First-principles data

crystal, system, theory, remark, result
clean Ru(0001) surface, "tricarbonyl(trimethylenemethane)ruthenium adsorbed on a full inhibitor layer of phenylphosphonic acid (bound by PhPO3H2 → PC6H6O3* + ½ H2; 1.9 per nm²), slab cell with a surface area of 1.57 nm²", transition-state theory on r²SCAN+rVV10, not checked against measurements; with estimated vibrations, "Arrhenius desorption activation energy of the intact molecule at 250 °C 0.56 eV; log10 of the prefactor of molecular desorption in s⁻¹ at 250 °C 17.6; lg(k_des/s⁻¹), molecular desorption, T = 150 °C 10.9; lg(k_des/s⁻¹), molecular desorption, T = 250 °C 12.2; lg(k_des/s⁻¹), molecular desorption, T = 350 °C 13.0"
"methylated amorphous SiO2 (a model of SiOCH), with 2.8 Si-CH3 and 1.4 OH per nm²", "bis(cyclopentadienyl)nickel adsorbed, 1.45 nm² cell, gas at 10 Pa", transition-state theory on optB88-vdW//r²SCAN+rVV10, not checked against measurements; one patch of a glass that a learned potential made; the slab may have a lower form, "log10(θ) at adsorption-desorption equilibrium for the intact molecule, 250 °C, reactions ignored -5.7"
amorphous HfO2 with 6.7 OH per nm², "reaction O-[C2H6ClSi]* + Hf(NMe2)4 → O-Hf(NMe2)3* + [C2H6ClSi]NMe2 (Hf(NMe2)4 = tetrakis(dimethylamido)hafnium) at a full inhibitor layer of dichlorodimethylsilane (bound by SiMe2Cl2 + H* → SiC2H6Cl* + HCl; 3.3 per nm²), less one molecule per cell,, 1.19 nm² cell", ωB97M-V//r²SCAN+rVV10, not checked against measurements; an unconfirmed saddle; one patch of a glass that a learned potential made, ETS − E(separated reactants) 0.71 eV; reaction barrier from the adsorbed state 1.59 eV
amorphous Si3N4 slab terminated by F (4.3 per nm²) and NH (4.3 per nm²), "reaction N-H* + Hf(NEtMe)4 → N-Hf(NEtMe)3* + HNEtMe (Hf(NEtMe)4 = tetrakis(ethylmethylamido)hafnium), at a gas pressure of 10 Pa, in a 1.16 nm² simulation cell", transition-state theory on ωB97M-V//r²SCAN+rVV10, not checked against measurements; its edge-sharing tetrahedra may be unusually reactive; one patch of a glass that a learned potential made; the slab has a lower form; with estimated vibrations, "Arrhenius desorption energy E_des of the gaseous product, T = 250 °C 0.63 eV; common logarithm of k_des in s⁻¹ for the volatile product at 250 °C 7.4"
"TiN (100), bare", "MoCl5 adsorbed on a full inhibitor layer of iodoethane (bound by EtI → C2H5* + I*; 1.7 per nm²), less one molecule per cell,, slab cell with a surface area of 1.78 nm²", optB88-vdW//r²SCAN+rVV10, "not checked against measurements; its electronic state is in doubt; the inhibitors move aside, over an unknown barrier", molecular ΔE_ads (negative for binding) -5.67 eV
clean W(110) surface, "reaction C6H5S* + H2 → PhSH + H* at a full inhibitor layer of benzenethiol (bound by PhSH → C6H5S* + ½ H2; 2.0 per nm²), slab cell with a surface area of 1.48 nm²", optB88-vdW//r²SCAN+rVV10, r2SCAN+rVV10 missed its lab check on layers' densities and losses; a lower path may exist; the products lie above the transition state, reaction barrier from the adsorbed state 1.02 eV; ETS − E(separated reactants) 0.93 eV; max ΔE‡ from a minimum on the path 1.92 eV
(2×1)-reconstructed Si0.5Ge0.5(100) with each dimer atom capped by one Cl, "SiH3Cl adsorbed, slab cell with a surface area of 1.22 nm²", r²SCAN+rVV10, one random arrangement of the alloy, "shortest Si–Cl distance between the molecule and the surface (Si in the molecule, Cl in the surface) 3.62 Å"
a-MoO3 surface (4.1 OH nm⁻²) representing the native oxide of molybdenum, "bis(ethylcyclopentadienyl)ruthenium adsorbed on a full inhibitor layer of pyridine (bound by pyridine → C5H4N* + H*; 2.0 per nm²), slab cell with a surface area of 1.46 nm²", HSE06-D3(BJ)//r²SCAN+rVV10, not checked against measurements; a structure isn't fully relaxed; one patch of a glass that a learned potential made, molecular ΔE_ads (negative for binding) -0.88 eV
clean Cu(111) surface, "reaction Ir(MeCp)(chd) → Ir(chd)* + MeCp* (Ir(MeCp)(chd) = (1,3-cyclohexadiene)(methylcyclopentadienyl)iridium), at a gas pressure of 10 Pa, in a 0.88 nm² simulation cell", transition-state theory on r²SCAN+rVV10, "this method missed its lab check on sticking probabilities; the product can fall back, so it assumes a further step that takes 1 s", "log10 of net reaction events per site per second at 150 °C, disregarding competing reactions -0.3; log10 of net reaction events per site per second at 250 °C, disregarding competing reactions -0.4; log10 of net reaction events per site per second at 350 °C, disregarding competing reactions -0.8; log10 of net reaction events per site per second at 450 °C, disregarding competing reactions -2.3"
"Mo(110), with half a layer of O in threefold hollows (2×1)", "reaction MoO2Cl2 → MoO2Cl* + Cl* at a full inhibitor layer of aniline (bound by aniline → C6H6N* + ½ H2; 3.9 per nm²), less one molecule per cell,, 1.82 nm² cell", optB88-vdW//r²SCAN+rVV10, "not checked against measurements; the inhibitors move aside, over an unknown barrier", "reaction energy to the adsorbed products, relative to the separated reactants -1.20 eV"
amorphous Al2O3 with 7.2 OH per nm², "reaction SiMe2Cl2 → SiMe2Cl* + Cl* (with one of the surface's OH pulled off it and onto the Si in the product's settled form, so that the unit has no bond to the surface; SiMe2Cl2 = dichlorodimethylsilane), 1.11 nm² cell, gas at 10 Pa", transition-state theory on HSE06-D3(BJ)//r²SCAN+rVV10, r2SCAN+rVV10 missed its lab check on sticking probabilities; a lower path may exist; one patch of a glass that a learned potential made; the slab has a lower form; with estimated vibrations, log10[k(250 °C)/s⁻¹] for the adsorbed precursor state reacting 1.6